First-principles data

Calculations on a 2D sheet of InGa$_5$Te$_4$S$_2$ [Cm] (1 monolayer) with r²SCAN+D3(BJ) yield a m$_h$* (harmonic average over directions) of 0.317 m₀.
Calculations on Cs$_2$K$_4$IBr$_5$ [Cmmm] with AM05 (remark: doubtful: it includes the strain energy of another functional's geometry) yield a ΔE$_f$ of -1.71 eV/atom.
With HSE06, we obtain for a neutral interstitial C atom ($\mathrm{C_{i}}$) in V$_5$Co [Cmmm] (Co-rich limit, 36-atom supercell) (remark: doubtful: it includes the strain energy of another functional's geometry) a defect formation enthalpy ΔH$_f$ of -1.15 eV.
With r²SCAN+rVV10, we obtain for a neutral F vacancy defect ($\mathrm{Vac_{F}}$) (5-fold site) in Fr$_4$TlF$_5$ [I4] (40-atom supercell, referenced to the pure elements) a defect formation enthalpy ΔH$_f$ of 5.26 eV.
Calculations on a neutral Ti vacancy defect ($\mathrm{Vac_{Ti}}$) (site 2 of 2) in Ti$_6$GaSi [P$\bar{6}$m2] (supercell size: 24 atoms) with HSE06 yield a near-Fermi-level density of states (DOS, window half-width ≈ 0.4 eV) of 0.617 states/eV per atom.
With r²SCAN, we obtain for a neutral native Ba interstitial ($\mathrm{Ba_{i}}$) in BaAlGe [P6$_3$/mmc] (48-atom supercell, referenced to the pure elements) (remark: doubtful) a defect formation enthalpy ΔH$_f$ of 1.98 eV.
Calculations on VMn$_2$Ga [Fm$\bar{3}$m] with LDA (remark: doubtful: it includes the strain energy of another functional's geometry) yield a ΔE$_f$ of -0.07 eV/atom.
Calculations on Pd substituting for Cu in NbIrCu4 [F-43m] (1 in 16) with r²SCAN yield a near-Fermi-level density of states (DOS, window half-width ≈ 0.4 eV) of 0.391 states/eV per atom.